First-principles data

monoclinic SnSiO4 (P2, monoclinic), +1.5% uniaxial deformation along [010]; GGA-PBEsol; longest distance from Sn to its first shell of neighbours 1.951 Å; mean transverse strain -0.198 %
In2GaAlAs4 (Cm); GGA-PBEsol; energy of formation -0.3 eV per atom
OsSi (Pm-3m); PET-OMat-S (machine-learned potential) (remark: without LO-TO splitting); top optical phonon 222 cm⁻¹
trigonal TaNbWC3 (P3m1, trigonal), -1% biaxial strain parallel to (0001); GGA-PBE; volume 11 Å³ per atom
rhombohedral MoCu5 (R-3c, rhombohedral), -1.5% biaxial strain parallel to (0001); GGA-PBEsol; volume 12 Å³ per atom
hexagonal CeZn5 (P6/mmm, hexagonal), +2.4% (11-20) biaxial strain, out-of-plane dimension fixed; RPBE+D3; net moment 0.1 μB per atom
rhombohedral ScBN2 (R3m, rhombohedral); rSCAN (remark: doubtful); hole mass (harmonic mean over directions) 0.733 m_e
wurtzite copper(I) chloride; DFT-LDA; mean electron mass 0.18 electron masses [lab value: CuCl (F-43m): electron mass 0.43 m_e]
spinel lithium zinc niobate, -0.8% uniaxial deformation along [001]; GGA-PBEsol; mean electron mass 0.87 electron masses
orthorhombic Ti3WSi8 (Amm2, orthorhombic), +2% uniaxial deformation along [100]; GGA-PBE; volume 14 Å³ per atom
monoclinic InBAl2As4 (Pm, monoclinic), -2.4% uniaxial deformation along [100]; DFT-LDA; hole mass (harmonic mean over directions) 0.169 m_e; energy relative to the unstrained cell 3.444 meV/atom; uniaxial stress, positive in tension -2.088 GPa
rhombohedral NaLiZrMoO6 (R3, rhombohedral); GGA-PBEsol; static permittivity 40